Formula, System, Method, Remark, Result
C diffusion along the Σ13 (510)[001] symmetric tilt grain boundary in fcc Cu, -, RPBE, the same calculation in r2SCAN missed its lab check, "activation energy including any defect formation (along [001]) 0.53 eV; activation energy including any defect formation (along [1-50]) 1.24 eV; activation energy in the easiest direction minus the bulk's -0.53 eV; activation energy in the easiest direction minus the bulk's, plus the segregation energy -1.28 eV"
Al diffusion along the (21-31) twin boundary in hcp Ru, -, r2SCAN meta-GGA, this method missed its lab check, "activation energy including any defect formation (along [-12-1-3]) 2.56 eV; activation energy including any defect formation (in the plane, perpendicular to [-12-1-3]) 2.99 eV; activation energy in the easiest direction minus the bulk's -2.19 eV; activation energy in the easiest direction minus the bulk's, plus the segregation energy -2.78 eV"
Mn diffusion in bulk fcc Rh, -, r2SCAN meta-GGA, this method missed its lab check, activation energy including any defect formation 3.62 eV
migration of F atoms along the symmetric Σ7 [-111] tilt grain boundary on the (321) plane in fcc Ir, -, DFT (PBEsol), the same calculation in r2SCAN missed its lab check, "activation energy including any defect formation (along [-111]) 1.76 eV; activation energy including any defect formation (along [1-45]) 2.48 eV; activation energy in the easiest direction minus the bulk's -1.51 eV; activation energy in the easiest direction minus the bulk's, plus the segregation energy -3.15 eV"
O diffusion along the Σ19 (116)[1-10] symmetric tilt grain boundary in bcc Mo, -, RPBE, the same calculation in r2SCAN missed its lab check, activation energy including any defect formation (along [1-10]) 0.69 eV; activation energy including any defect formation (along [33-1]) 2.47 eV
Co diffusion along the coincidence interface of Cu(111) with C-terminated 3C-SiC(-1-1-1), "matched at 13:9 surface cells, rotated by 13.9°, SiC strained by -1.4% and -1.4%", DFT (PBEsol), the same calculation in r2SCAN missed its lab check; an idealized interface, "activation energy including any defect formation (along [-101]) 1.60 eV; activation energy including any defect formation (along [1-21]) 1.60 eV; activation energy in the easiest direction minus the bulk's -0.77 eV; activation energy in the easiest direction minus the bulk's, plus the segregation energy -0.90 eV"
Ru diffusion along the coincidence interface of Cu(111) with Ta-terminated WC-type TaN(0001), "matched at 4:3 surface cells, rotated by 30°, TaN strained by -0.6% and -0.6%", RPBE, the same calculation in r2SCAN missed its lab check; an idealized interface; may depend on the cell's width, "activation energy including any defect formation (along [-101]) 1.58 eV; activation energy including any defect formation (along [1-21]) 1.58 eV; activation energy in the easiest direction minus the bulk's -0.63 eV; activation energy in the easiest direction minus the bulk's, plus the segregation energy -1.66 eV"
N diffusion along the coincidence interface of W(001) with TiN(001), "matched at 8:9 surface cells, rotated by 45°, TiN strained by -0.2% and -0.2%", DFT (PBEsol), "the same calculation in r2SCAN missed its lab check; an idealized interface; metastable, as the host can rebuild around the defect", "activation energy including any defect formation (along [010]) 2.37 eV; activation energy including any defect formation (along [-100]) 2.37 eV; activation energy in the easiest direction minus the bulk's 1.61 eV; activation energy in the easiest direction minus the bulk's, plus the segregation energy -1.65 eV"
O diffusion along the coincidence interface of Ir(111) with N-terminated TiN(111), "matched at 16:13 surface cells, rotated by 13.9°, TiN strained by 0.8% and 0.8%", r2SCAN meta-GGA, "this method missed its lab check; an idealized interface; metastable, as the host can rebuild around the defect; some host atoms leave their sites in the lowest form", "activation energy including any defect formation (along [-101]) 1.75 eV; activation energy including any defect formation (along [1-21]) 1.75 eV; activation energy in the easiest direction minus the bulk's -1.12 eV; activation energy in the easiest direction minus the bulk's, plus the segregation energy -3.67 eV"
grain-boundary diffusion of N in the Σ9 (114)[1-10] symmetric tilt boundary of bcc Ta, -, DFT (PBEsol), the same calculation in r2SCAN missed its lab check, "activation energy including any defect formation (along [1-10]) 2.02 eV; activation energy including any defect formation (along [22-1]) 2.02 eV; activation energy in the easiest direction minus the bulk's 0.47 eV; activation energy in the easiest direction minus the bulk's, plus the segregation energy -0.09 eV"